According to HISS, Yb3Co [Pnma] has a computed VBM–CBM gap of 0.0 eV.
According to HSE, a (110)-oriented surface of TaN [I4_1md] (17.4 Å film) has a computed VBM–CBM gap of 0.7 eV. In the lab, bulk TaN (ε, hexagonal B35) shows a band gap of 0 eV (a metal, no gap).
According to HSE, NaRaAgAs2 [F222] has a computed VBM–CBM gap of 0.0 eV.
At the HSE level, ordered GaP0.5Sb0.5 [Pmc2_1] shows a computed VBM–CBM gap of 0.9 eV.